DFT results

monoclinic Mn3FeB3C in Pm, No. 6 by MACE-MPA-0 (machine-learned potential) (remark: doubtful: the cell and its end members may not have kept one structure) -> energy of mixing from Mn3FeB4 and Mn3FeC4 in the Pm structure 10.72 meV/atom